Simulation summary

## AuSbSe₂ (R3̄m, No. 166)
r2SCAN+rVV10 results
elastic constant (C11): 46.2 GPa
elastic constant (C12): 27.7 GPa
elastic constant (C13): 53.7 GPa
elastic constant (C33): 159 GPa
elastic constant (C44): 0.4 GPa
elastic constant (C14): 2.4 GPa

## Fe₃Rh₄Si (I4/mmm, No. 139)
r²SCAN results
elastic constant (C11): 336 GPa
elastic constant (C12): 150 GPa
elastic constant (C13): 185 GPa
elastic constant (C33): 269 GPa
elastic constant (C44): 105 GPa
elastic constant (C66): 113 GPa

## LaCuW₂O₈ (P1̄, No. 2)
r²SCAN results
elastic constant (C44): 37.8 GPa
elastic constant (C55): 36.3 GPa
elastic constant (C66): 33.6 GPa
elastic constant (C14): 11.5 GPa
elastic constant (C15): 16.4 GPa
elastic constant (C16): 15.7 GPa

## SrLaAuSi₃ (Fmmm, No. 69)
r²SCAN results
elastic constant (C44): 48.1 GPa
elastic constant (C55): 65.5 GPa
elastic constant (C66): 50.4 GPa

## Zr2NiGeSi (C2/m)
r²SCAN results
elastic constant (C11): 223 GPa
elastic constant (C12): 136 GPa
elastic constant (C13): 126 GPa
elastic constant (C22): 244 GPa
elastic constant (C23): 91.2 GPa
elastic constant (C33): 243 GPa

## BaMg₂Ag (Cmcm, No. 63)
r²SCAN results
elastic constant (C11): 49.1 GPa
elastic constant (C12): 20.3 GPa
elastic constant (C13): 26.2 GPa
elastic constant (C22): 32.1 GPa
elastic constant (C23): 13.2 GPa
elastic constant (C33): 52.8 GPa

## La₂W₂N₅ (P4/mmm, No. 123)
r²SCAN results
elastic constant (C11): 488 GPa
elastic constant (C12): 173 GPa
elastic constant (C13): 103 GPa
elastic constant (C33): 279 GPa
elastic constant (C44): 81.0 GPa
elastic constant (C66): 151 GPa

## BaCu₂Te₂ (Pnma, No. 62)
r2SCAN+rVV10 results
elastic constant (C44): 21.8 GPa
elastic constant (C55): 24.3 GPa
elastic constant (C66): 29.5 GPa